Calculations on the planar-constrained layered hexagonal phase of Al₀.₆₇Sc₀.₃₃N with 4.17% of the cations replaced by Hf and 4.17% of the anions by C (stress-free, one quasi-random Al30Sc16Hf2C2N46 cell) with HSE06 on r2SCAN+rVV10 geometries (remark: this method missed its lab check) yield a calculated band gap Eg (counting any defect levels) of 1.92 eV.
Calculations on sulfur-substituted ZnO in the wurtzite structure at an anion-site concentration of 4.17% (stress-free, Zn48O46S2 cell, uniform polarization reversal through the layered hexagonal structure) with HSE06 on r2SCAN+rVV10 geometries yield a calculated band gap Eg (at the transition state) of 2.34 eV.
Calculations on (Nd, Al) co-substituted perovskite CaTiO₃ (3 Nd on Ca sites and 3 Al on Ti sites per 8 formula units) (one quasi-random cell, stress-free, space group P1) with LDA (remark: not checked against measurements; 4f levels left out) yield a calculated band gap Eg of 2.21 eV.
With HSE06 on r2SCAN+rVV10 geometries, we obtain for polar orthorhombic (Pca21) ZrO2 with Ca on 3.12% of the cation sites and W on 3.12% of the cation sites (stress-free, one quasi-random Zr30CaWO64 cell, uniform polarization reversal with oxygen crossing the cation planes, through Pbcm) a calculated band gap Eg (at the transition state) of 3.88 eV.
Calculations on wurtzite GaN with In on 8.33% of the cation sites ((0001) film at +1% biaxial strain, one quasi-random Ga44In4N48 cell, uniform polarization reversal through the layered hexagonal structure) with HSE06 on r2SCAN+rVV10 geometries yield a calculated band gap Eg (at the transition state) of 2.88 eV.
Calculations on the P42/nmc polymorph of HfO₂ with an overall cation-site La occupancy of 12.5%, a compensating O-site vacancy fraction of 3.12% and the dopants ordered to fill contiguous cation planes one at a time, perpendicular to the polar polymorph's c axis (stress-free, Hf28La4O62 cell) with PBEsol (remark: not checked against measurements; the tetragonal cell is distorted, and is tetragonal only on average) yield a calculated band gap Eg (counting any defect levels) of 4.09 eV.
With r2SCAN, we obtain for antipolar o-ZrO₂ (Pbca) with 3.12% of cation sites occupied by La and 3.12% by V (stress-free, one quasi-random Zr30LaVO64 cell) (remark: not checked against measurements) a calculated band gap Eg (counting any defect levels) of 2.00 eV.
Calculations on a SnSe₂-supported SnSSe layer (S-Sn-Se upward) in AbC BaC registry (sites lettered from the bottom, anions in capitals, strained to a common lattice) with HSE06 on r2SCAN+rVV10 geometries (remark: not checked against measurements) yield a calculated band gap Eg of 1.21 eV.
With r2SCAN+rVV10, we obtain for planar-constrained hexagonal h-ZnO doped with La on 4.17% of cation sites and charge-balanced by 2.08% cation vacancies (stress-free, one quasi-random Zn45La2O48 cell) (remark: the same calculation in HSE06 missed its lab check) a calculated band gap Eg (counting any defect levels) of 1.48 eV.
Calculations on t-HfO₂:Mg (P42/nmc) with 6.25% Mg on the cation sublattice and 3.12% charge-compensating V_O on the O sublattice (clamped to the polar phase's (001) plane at -2% biaxial strain, in its own lowest orientation, one quasi-random Hf30Mg2O62 cell) with HSE06 on r2SCAN+rVV10 geometries (remark: not checked against measurements; the tetragonal cell is distorted, and is tetragonal only on average) yield a calculated band gap Eg (counting any defect levels) of 5.96 eV.
Calculations on monolayer boron phosphide on a polar monolayer of α-In2Se3-type Ga2Se3 (2×2 on √3×√3 cells, rotated by 30°, the polar layer strained to fit, the polar layer's dipole away from boron phosphide, which lies on its sixfold side) with HSE06 on r2SCAN+rVV10 geometries (remark: not checked against measurements) yield a calculated band gap Eg of 1.03 eV.
Calculations on a 6-layer MoS₂ stack with stacking sequence AbA CaC BcB CaC AbA BcB from bottom to top (sites lettered from the bottom, anions in capitals) with HSE06 on r2SCAN+rVV10 geometries (remark: not checked against measurements) yield a calculated band gap Eg of 1.46 eV.
With r2SCAN+rVV10, we obtain for In/V co-substituted anatase TiO₂ with 1 In and 1 V on the Ti sublattice per 16 f.u. (lowest arrangement found, stress-free, space group P1) (remark: not checked against measurements) a calculated band gap Eg of 2.33 eV.
With HSE06, we obtain for P21/c HfO₂ with 3.12% of the cations replaced by Mg and 6.25% by Nb (stress-free, one quasi-random Hf29Nb2MgO64 cell) (remark: not checked against measurements) a calculated band gap Eg (counting any defect levels) of 4.57 eV.
Calculations on polar o-Hf₀.₅Zr₀.₅O₂ with 3.12% of the cations replaced by Mg and 1.56% of the O sites left vacant as compensation ((001) film at +1% biaxial strain, one quasi-random Zr16Hf15MgO63 cell, uniform polarization reversal through the tetragonal structure) with HSE06 on r2SCAN+rVV10 geometries yield a calculated band gap Eg (at the transition state) of 5.63 eV.
With HSE06 on r2SCAN+rVV10 geometries, we obtain for Si- and Ce-codoped o-ZrO₂ (Pca2₁), Si at 6.25% and Ce at 6.25% of the cation sublattice (stress-free, one quasi-random Zr28Si2Ce2O64 cell) (remark: not checked against measurements) a calculated band gap Eg (counting any defect levels) of 3.91 eV.